Computed values

| Formula | Symmetry | Case | Theory | Calculated E_gap [eV] |
|---|---|---|---|---|
| TaV2N | C2/m | (001) surface, 5.6 Å film | AM05 | 0.00 |